DFT results

| Compound | Space group | Method | ΔHf [eV atom⁻¹] | experimental value |
|---|---|---|---|---|
| LuCuAs2 | P4/nmm | r2SCAN | -0.84 | - |
| ScWC2 | P63/m | PBEsol | -0.47 | - |
| LiBaBi | P63/mmc | r2SCAN+rVV10 | -1.03 | - |
| thallium pyrovanadate | R-3m | r2SCAN | -1.81 | - |
| ThMoB2 | Pnma | PBE | -0.36 | - |
| Cu4HfS3 | P-43m | HSE06 | -0.58 | - |
| rhombohedral chromium(III) selenide | R-3 | r2SCAN+rVV10 | -0.83 | Cr2Se3 (phase not stated): formation enthalpy = -268 kJ/mol, or -0.556 eV/atom (derived from transport rate data, chemical transport rates) |
| RbAgBr2 | Cmcm | r2SCAN+rVV10 | -1.19 | - |